Computed values

| Crystal | Space group | Case | Method | V/N [Å^3/atom] |
|---|---|---|---|---|
| HfZr2TiO8 | Pm | -1.5% biaxial strain in the (001) plane | GGA-PBEsol | 19.6 |